Simulation summary

* monoclinic HfO2, Sr-for-Hf substitution next to a Ta-for-Hf substitution (SrHf–TaHf), charge 0, spin 1/2, about C1 symmetry, nucleus: Hf with 7 O at 2.02 to 2.46 Å, 2.03 Å from the atom with the most spin: HSE06 (remark: the isotropic part lacks core polarization) ¹⁷⁷Hf principal hyperfine coupling constant (smallest in magnitude) -22.6 MHz, intermediate-magnitude principal value of the ¹⁷⁷Hf hyperfine tensor -23.4 MHz, ¹⁷⁷Hf principal hyperfine coupling constant (largest in magnitude) -25.7 MHz
* HfZrO4 (Pc, no. 7), N-for-O substitution next to a Ta-for-Hf substitution (NO–TaHf), polar orthorhombic phase, Hf and Zr in alternate (001) planes, charge +1, spin 1/2, on the O site with 2 Hf and 1 Zr at a mean 2.11 Å, about C1 symmetry, nucleus: Hf with 6 O at 2.03 to 2.24 Å and 1 N at 2.25 Å, 2.25 Å from the atom with the most spin: HSE06 (remark: hardly checked against measurements for such a metal; this charge is never the stable one; the isotropic part lacks core polarization) ¹⁷⁷Hf principal hyperfine coupling constant (smallest in magnitude) -14.7 MHz, intermediate-magnitude principal value of the ¹⁷⁷Hf hyperfine tensor -15.3 MHz, ¹⁷⁷Hf principal hyperfine coupling constant (largest in magnitude) -16.7 MHz